[r²SCAN] IrW2V5 (space group I4/mmm): ε2^inter(0.5 eV) = 84, ε2^inter(0.75 eV) = 61, ε2^inter(1 eV) = 61, ε2^inter(1.25 eV) = 42, ε2^inter(1.5 eV) = 40, ε2^inter(2 eV) = 29
[r²SCAN] Au2ScLa (space group P4/mmm): number of 5d electrons per lanthanum atom in filled states = 2.4, mean energy of the filled lanthanum 5d states measured from the Fermi level = -2.00 eV, number of 4f electrons per lanthanum atom in filled states = 0.2, mean energy of the filled lanthanum 4f states measured from the Fermi level = -1.70 eV, number of 3d electrons per scandium atom in filled states = 1.8, mean energy of the filled scandium 3d states measured from the Fermi level = -2.50 eV